First-principles data

| Formula | Symmetry | Case | Theory | Remark | Result |
|---|---|---|---|---|---|
| ordered Mg0.125Zn0.875Se | F-43m | Bi_Mg defect, ordered alloy | DFT-r2SCAN | this charge state isn't settled | Bader charge of the Bi atom (defect charge +2) 1.10 e |
| rhombohedral BaTiO3 | - | Bi_Ti defect | DFT-r2SCAN | - | Bader charge of the Bi atom (defect charge +1) 2.64 e; Bader charge of the Bi atom (defect charge -1) 1.98 e |